Simulation summary

[r²SCAN+rVV10] clean Rh(111), band of the in-plane vibration of H bonded to three Rh (the higher in wavenumber of 2 such; one mode per cell) at the reacting site after the step N2H4 → NHNH2* + H* (N2H4 dissociates at a bond to H), 1.0 nm² surface cell (remark: not checked against measurements; the product may have lower forms): infrared intensity (per cell, field normal to the surface) = 0.0 km/mol
[DFT-r2SCAN] amorphous InGaZnO_x (In/Ga/Zn molar ratio 1/4/1), O atom (bonded to 2 In and 1 Ga; 2.69 Å from the defect) at an O vacancy holding one H (charge -1; as H on metal; the missing O was bonded to 1 In and 2 Ga; nearest metals In at 1.7 Å, Ga at 1.9 Å, Ga at 1.9 Å, Ga at 3.2 Å and Ga at 3.6 Å) (remark: not checked against measurements; a learned potential made the glass; metals trap two of the electrons, and in HSE06 such forms are almost never as stable as charge +1; without the cell's charged background, about 0.2 eV higher per unit of positive charge; with the core hole its sign may differ): initial-state O 1s binding-energy shift (relative to its element's mean in the defect-free film) = -0.31 eV, initial-state O 1s binding-energy shift (relative to the same atom without the defect) = -0.18 eV